Simulation summary

Task: estimate the PBEsol on HSE06 geometries result for the Nb$_{Hf}$–N$_{O}$ center in baddeleyite-type hafnium oxide (charge -1, spin 1/2, on the O site with 4 Hf at a mean 2.20 Å, about C1 symmetry, nucleus: Hf with 7 O at 2.05 to 2.25 Å, 3.44 Å from the atom with the most spin).
Answer: Voronoi spin population of the atom 0.010 electrons